Crystal & System & Theory & Remark & ¹⁷O quadrupolar coupling constant C_Q [MHz] \\
\hline
low-density amorphous structure of InGaZnO4 at 5.53 grams per cubic centimetre & O atom (bonded to 1 Ga and 2 Zn; 2.93 Å from the defect) at interstitial H (charge -1; as H on metal; nearest metals Zn at 1.7 Å, In at 1.9 Å, Ga at 3.1 Å, Ga at 3.4 Å and Zn at 3.4 Å) & LAK on r2SCAN geometries & such values missed their lab check; a learned potential made the glass; usually not the lowest form at this charge & 4.11 \\